DFT results

ωB97X-D3(BJ) predicts that gaseous YEtCl2 (name: dichloro(ethyl)yttrium) has an Y partial atomic charge (Hirshfeld) of 0.80 e, a Hirshfeld charge of the ethyl ligand of -0.15 e and a charge on each chlorine atom by Hirshfeld partitioning of -0.32 e.
r²SCAN (VASP) gives P substituting for Sb at the (110) antiphase boundary in GaSb (F4̄3m) (q = 0, with respect to the same defect in the bulk) (remark: not checked against measurements) a site energy at 1.2 Å from the fault center with 3 Ga and 1 Sb neighbors of 0.150 eV, a segregation energy at a site with 4 gallium neighbours, 3.2 Å from the fault centre of -0.008 eV and a segregation energy at a site with 4 gallium neighbours, 5.4 Å from the fault centre of 0.003 eV.
r²SCAN gives a regular Al-O bond near the interface of Al2O3 on Ge(001) (0.9 Å into the amorphous Al2O3 from interface 1, the upper (001) face of Ge against Al2O3, total charge 0, reaction: Al-O + H2 → Al-H + H-O) (remark: one path at one site in one model; not checked against measurements) an energy of the initial state with respect to the neutral site plus free H₂ of 0.05 eV and an ETS − E(site⁰) − E(H₂, gas) of 2.33 eV.
r²SCAN gives the C54-TiSi₂(001)/C54-TiSi₂(001) interface containing O at an areal density of 15.3 × 10¹⁴ atoms/cm² (layers listed bottom to top, close-packed rows aligned, a < b < c setting) (remark: this method missed its lab check; an idealized interface; the parted faces rebuild; a lower structure may exist) a smallest work of separation among the possible fracture planes of 1.03 J/m^2.
transition-state theory on CCSD(T)//PBE0-D3(BJ) gives the gas-phase reaction B(NEtMe)3 + H2O → B(NEtMe)2(OH) + HNEtMe (remark: not checked against measurements; the barrier from the reactants' complex may be much higher) a base-10 logarithm of the per-molecule reaction rate in s⁻¹ at 200 °C and p(co-reactant) = 100 Pa of -9.2, a base-10 logarithm of the per-molecule reaction rate in s⁻¹ at 300 °C and p(co-reactant) = 100 Pa of -7.1 and a base-10 logarithm of the per-molecule reaction rate in s⁻¹ at 400 °C and p(co-reactant) = 100 Pa of -5.7.
r²SCAN with HSE06 band edges predicts that S_{O} in ordered Hf₀.₅Zr₀.₅O₂ (P1̄) (ordered alloy, Wyckoff position 2i with 1 Hf, 2 Zr and 1 O neighbors at an average distance of 2.20 Å) (remark: the host's gap may be too narrow; the carriers probably lie mostly on the host's atoms) has a (0/2+) thermodynamic transition level above the valence band edge of 1.98 eV and a (0/2+) thermodynamic transition level below the conduction band edge of 3.40 eV.
PBEsol + Boltzmann transport with a constant mean free path predicts that Cu₂InY₂ (P4/mbm) (r2SCAN-optimized geometry) (remark: the same calculation in r2SCAN missed its lab check) has a 295 K ordinary Hall coeff. (low field, B along a, − for electrons, + for holes) of 0.298 ×10⁻¹⁰ m³/C, a 295 K low-field ordinary Hall coefficient (B along c, electrons negative, holes positive) of 2.11 ×10⁻¹⁰ m³/C and an ordinary ⟨RH⟩ (295 K, B → 0, orientation average) of 0.901 ×10⁻¹⁰ m³/C.
transition-state theory on optB88-vdW//r²SCAN+rVV10 gives the reaction Hf(MeCp)2Me2 → Hf(MeCp)2Me* + Me* (Hf(MeCp)2Me2 = dimethylbis(methylcyclopentadienyl)hafnium) on amorphous WO3 with 4.1 OH per nm² (a model of tungsten's native oxide) (1.46 nm² cell, gas at 10 Pa) (remark: r2SCAN+rVV10 missed its lab check on sticking probabilities; one patch of a glass that a learned potential made; the product can fall back, so it assumes a further step that takes 1 s; with estimated vibrations) a log10 of the net rate per site in s⁻¹ at 150 °C, ignoring competing reactions of 2.1, a log10 of the net rate per site in s⁻¹ at 250 °C, ignoring competing reactions of -0.6, a log10 of the net rate per site in s⁻¹ at 350 °C, ignoring competing reactions of -2.9 and a log10 of the net rate per site in s⁻¹ at 450 °C, ignoring competing reactions of -4.6.
transition-state theory on rev-vdW-DF2//r²SCAN+rVV10 (no better than guessing on published processes) predicts that the initial uptake of (1-ethyl-1,4-cyclohexadiene)(ethylbenzene)ruthenium after the inhibitor (dimethylamino)trimethylsilane (100 Pa; a full layer wherever it stays) on bare Ru(0001) surface versus a methylated amorphous SiO₂ surface used to model SiOCH, with 2.8 Si-CH₃ and 1.4 OH per nm² (precursor pressure at the surface 10 Pa) (remark: this method missed its lab check on sticking probabilities; first steps on ideal surfaces, not a film's selectivity; one patch of a glass that a learned potential made; the slab may have a lower form; this approach missed its lab check on selectivity; uptake on Ru(0001) is rough; uptake on SiOCH may be too low) has an orders of magnitude by which uptake on Ru(0001) is faster than on SiOCH at 150 °C of -7.4 and an orders of magnitude by which uptake on Ru(0001) is faster than on SiOCH at 250 °C of -4.6.
RPBE//rev-vdW-DF2 predicts that the splitting of an adsorbed CHCHCHCHCHCH molecule into 2 CHCHCH adspecies on Cu(111) (remark: not checked against measurements) has a ΔEr (each adsorbed species calculated separately) of 1.20 eV.
r²SCAN+rVV10 predicts that the removal of one surface atom as H2O(g) on α-Al₂O₃(0001) following HF adsorption on the bare surface to θ = 7.3 nm⁻² (simulation cell with a 1.37 nm² cross-section parallel to the surface) (remark: not checked against measurements; a rebuilt layer, which a real surface needn't reach; an upper bound) has a lowest removal energy found among the sites, with any ligands supplied by the surface of 1.70 eV.
r²SCAN+rVV10 predicts that initially bare anatase TiO2(101), after replacing 0.9 O per nm² by S (1.16 nm² cell) has a vacuum-referenced VBM of the slab's upper half of -6.89 eV and a lowest unoccupied eigenvalue of the upper half of the slab, aligned to the vacuum level of -5.17 eV.
PBEsol ΔSCF on r²SCAN+rVV10 geometries gives a Co atom (bonded to 4 C, and to 2 Si and 2 Ni of the surface) of intact adsorbed CoCp(CO)2 on bare NiSi(010), in the setting Pnma, whose b is the shortest axis (coverage 0.89 per nm²) (remark: not checked against measurements; the thin slab distorts; the surface is metastable, as it has a lower form; partly dissociated, with a bond stretched by over 18%; a bond of the surface opens; less sure for a transition metal in a compound) a core-level Co 2p3/2 binding-energy shift (relative to Co bonded to 7 C in gaseous CoCp(CO)2, after adding the adsorbate-free surface's work function) of -2.87 eV.
PBEsol on rescaled r²SCAN geometries gives Al3Ti (I4/mmm) (D022 structure) (remark: not checked against measurements) a bulk Sharvin conductance per unit area in the [001] direction at 300 K of 0.501 ×10¹⁵ S/m².
rev-vdW-DF2 gives the reaction CCHCHC* + O* → CCHCC* + OH* on Rh(211) (remark: not checked against measurements) a ΔEr (each adsorbed species calculated separately) of 0.46 eV.
transition-state theory on ωB97M-V//r²SCAN+rVV10 predicts that the reaction O-H* + Ru(tmm)(CO)3 → O-Ru(CO)3(tmm·H)* (Ru(tmm)(CO)3 = tricarbonyl(trimethylenemethane)ruthenium) at a full inhibitor layer of butylphosphonic acid (bound by BuPO3H2 + OH* → PC4H10O3* + H2O; 3.3 per nm²), less one molecule per cell, on amorphous HfO₂ with 6.7 OH/nm² (in-plane cell area 1.19 nm², pressure of the gas 10 Pa) (remark: not checked against measurements; a product has no bond to the surface, and might desorb; from a constrained structure, not a true saddle; one patch of a glass that a learned potential made; the true top may be higher; with estimated vibrations) has a log10(k_rev/s⁻¹) at 250 °C of 3.0.